DFT results

1. orthorhombic Fe3Pt4In intermetallic (Pmmm): DFT-LDA density of states within about 0.4 eV of the Fermi level 0.848 states/eV per atom, spin polarisation near the Fermi level -50.22 %, largest spin moment on one atom 2.897 μB
2. tetragonal Fe4Pd5 intermetallic (I4/mmm): r2SCAN+rVV10 density of states within about 0.4 eV of the Fermi level 0.814 states/eV per atom, spin polarisation near the Fermi level -66.62 %, largest spin moment on one atom 3.315 μB